{"compound": "Al3CuN5P(001)", "space_group": "P2_1", "method": "r2SCAN", "surface energy γ [J m⁻²]": 1.96}
{"compound": "O4UZn", "space_group": "P2/c", "method": "r2SCAN", "shear modulus [GPa]": 38, "Young's modulus [GPa]": 100}
{"compound": "AgIrO3", "space_group": "Pmma", "method": "r2SCAN", "shear modulus [GPa]": 41, "Young's modulus [GPa]": 113}
{"compound": "Sc2VO5", "space_group": "P1", "method": "r2SCAN+U", "remark": "the magnetic order is undecided", "net magnetic moment μ [μB per atom]": 0.12}